Calculated properties

DFT-PBEsol gives monoclinic HfO2 (011) twin boundary, Si on Hf site (charge 0e, solute coverage 1/1.13 nm⁻²) (remark: not checked against measurements) a segregation energy from a substitutional site in bulk HfO2 (negative if bound) (most stable site) of -1.59 eV.